First-principles data

| Compound | Symmetry | Method | Shear modulus [GPa] | Young's modulus [GPa] |
|---|---|---|---|---|
| BaGaSi5 | Pnma | GGA-PBEsol | 60 | 142 |
| rhombohedral MgTiVB$_{2}$N$_{2}$ | R3m | r²SCAN | 187 | 443 |
| α-ZrSi | Pnma | r²SCAN | 99 | 243 |
| rhombohedral BeFeGeO$_{4}$ | R3 | r2SCAN+U | 42 | 114 |